Rh$_{5}$Pt$_{2}$ (I4/mmm, no. 139), (1 0 0) face, film thickness 4.0 Å; hybrid DFT (HSE06) (remark: doubtful: it includes the strain energy of another functional's geometry); surface energy: 2.31 J/m²
SrInClBr$_{2}$ (P2$_{1}$/m, no. 11), (0 1 0) face, film thickness 9.4 Å; DFT (r2SCAN); surface energy: 0.21 J/m²
Mn3Au4 (I4/mmm), (110) surface, 11.7 Å film; DFT-PBEsol (remark: not the ground state); surface energy: 1.21 J/m²
TaNbIn (I4mm, no. 107), (1 0 0) face, film thickness 3.5 Å; N12 (remark: doubtful: it includes the strain energy of another functional's geometry); surface energy: 2.24 J/m²
MgSc$_{2}$Au$_{2}$ (P4/mbm, no. 127), (1 0 0) face, film thickness 19.1 Å; optB86b-vdW (remark: doubtful: it includes the strain energy of another functional's geometry); surface energy: 1.59 J/m²
NbTi$_{2}$C$_{3}$ (P-3m1, no. 164), (10-10) face, film thickness 8.0 Å; PET-OMAD-S (machine-learned potential); surface energy: 3.96 J/m²
TiNbWAl (F-43m, no. 216), (1 1 0) face, film thickness 9.0 Å; DFT-PBEsol; surface energy: 2.33 J/m²
LaSF (P-6m2), (11-20) surface, 16.4 Å film; DFT-PBEsol; surface energy: 0.90 J/m²
Sc$_{3}$AgIn$_{2}$ (P4/mmm, no. 123), (1 1 0) face, film thickness 4.7 Å; r2SCAN+SOC; surface energy: 1.13 J/m²
Zr$_{3}$NbN$_{4}$ (R-3m, no. 166), (11-20) face, film thickness 4.8 Å; hybrid DFT (HSE06) (remark: doubtful: it includes the strain energy of another functional's geometry); surface energy: 2.80 J/m²
RhPtNi2 (I-4m2), (100) surface, 3.6 Å film; DFT-PBEsol; surface energy: 2.48 J/m²
Fe$_{2}$Ni (Cmcm, no. 63), (0 0 1) face, film thickness 5.1 Å; DFT-PBEsol; surface energy: 2.70 J/m²
TaRu3 (R-3m), (0001) surface, 8.8 Å film; DFT-PBEsol; surface energy: 2.56 J/m²
Nb$_{2}$Fe (I4/mmm, no. 139), (1 0 0) face, film thickness 6.2 Å; hybrid DFT (HSE06) (remark: doubtful: it includes the strain energy of another functional's geometry); surface energy: 2.39 J/m²
PdAuAg (C2), (100) surface, 4.6 Å film; hybrid DFT (HSE06) (remark: doubtful: it includes the strain energy of another functional's geometry); surface energy: 1.01 J/m²
Ti$_{2}$NbAl$_{3}$ (P-3m1, no. 164), (11-20) face, film thickness 9.0 Å; PET-OMAD-S (machine-learned potential); surface energy: 1.72 J/m²